{"formula": "YB4", "sg": "P4/mbm", "case": "(211) surface", "xc": "r2SCAN+rVV10", "work function [eV]": 4.35, "measured": "YB4 (phase not stated): work function 3.45 eV (1890 K, effective work function, approximate, thermionic emission)"}
{"formula": "(110) Pd5Ge surface", "sg": "C2/m, monoclinic", "xc": "RPBE", "work function [eV]": 4.79}